Simulation summary

- RuOF4 adsorbed on Ru(0001) precovered with 11.8 Si per nm², 1.02 nm² cell: rev-vdW-DF2 (remark: the surface itself rearranges; an adsorbed state may be short-lived; it may split as it lands; the layer has a lower arrangement that the search missed) minimum adsorbate–surface Ru–Si distance 2.35 Å, minimum adsorbate–surface F–Si distance 1.68 Å, minimum adsorbate–surface O–Si distance 1.62 Å, d_max(Ru-F) within the adsorbate 2.34 Å, Ru–O bond distance in the adsorbate 2.01 Å